DFT results

| Formula | Space group | Method | Result |
|---|---|---|---|
| CsK3Cu2P2 | Pm | r2SCAN+rVV10 | b-axis hole effective mass 2.9 m0; m_h at 3° to [100] 3.2 m0; hole effective mass at 3° from the c* axis 24 m0 |
| MoPt2 | Cmcm | DFT (r2SCAN) | reflectance at 450 nm 61 %; reflectance at 550 nm 61 %; reflectance at 633 nm 59 %; reflectance at 650 nm 59 % |
| Th2ZrB6C3 | P6/mmm | DFT (r2SCAN) | DOS at E_F with SOC 0.26 per eV per atom |
| Al3CoIrNiZr3 | P-6 | DFT (r2SCAN) | Zr local moment -0.05 μ_B; Co local moment 0.98 μ_B |